Computed values

diamond cubic Si (Fd-3m), Se on Si's site next to Te on Si's site, charge +1, spin 1/2, about C3v symmetry, nucleus: Te with 3 Si at 2.57 Å, part of the defect, 4.08 Å from the atom with the most spin by hybrid DFT (HSE06) (remark: probably depends on the cell's size; sensitive to the k-mesh) → Voronoi spin population of the atom 0.011 electrons, s-orbital spin population in the atom's PAW sphere 0.006 electrons, p-orbital spin population in the atom's PAW sphere -0.002 electrons, d-orbital spin population in the atom's PAW sphere 0.002 electrons
Pt (Fm-3m), interstitial P, under 1 bar each of PH3 and H2, if no compound forms by DFT (r2SCAN) (remark: not checked against measurements; run without spin, though r2SCAN would give the crystal moments; beyond the dilute limit, so only a formal value) → base-10 logarithm of the solid solubility of phosphorus at 800 °C in atoms per matrix atom -1.6
the reaction Mo(PhEt)2* → Mo(cyclo[C(CHCH3)CHCHCHCHCH])(PhEt)* + H* on Mo(110) precovered with 0.6 PhEt per nm², 1.75 nm² cell, PhEt: ethylbenzene by rev-vdW-DF2 (remark: this method missed its lab check on clean surfaces' barriers) → transition-state energy relative to the adsorbed reactant 0.37 eV
wz-ZnS with a cation-site Mg concentration of 41.7%, stress-free, Zn$_{28}$Mg$_{20}$S$_{48}$ SQS supercell, one configuration, monodomain by DFT (r2SCAN) (remark: not checked against measurements) → 33 component of the piezoelectric strain tensor d 5.0 pm/V, 31 component of the piezoelectric strain tensor d -2.6 pm/V, 15 component of the piezoelectric strain tensor d -6.5 pm/V, d$_{33}$,f of a substrate-clamped film along the c axis 3.04 pm/V